Simulation summary

Task: estimate the DFT (PBE) result for Li2HOCl (space group Pnma) (+1.2% biaxial strain in the (001) plane).
Answer: calculated bandgap energy 5.5 eV

Task: estimate the GW (G₀W₀@PBE) result for HfSSe (space group P2/m).
Answer: calculated bandgap energy 1.1 eV

Measurements on In0.5Ga0.5Sb (alloy, F-43m) at ambient pressure find a band gap of 0.34 eV.
Q: What does DFT (PBEsol) give for CuPt-ordered In0.5Ga0.5Sb (space group R3m) (at 8 GPa) (remark: doubtful: the gap is so narrow that the bands may be crossed or inverted)?
A: The calculated bandgap energy is 0.0 eV.

Task: estimate the SCAN result for TiSnS4 (space group P2/m).
Answer: calculated bandgap energy 0.0 eV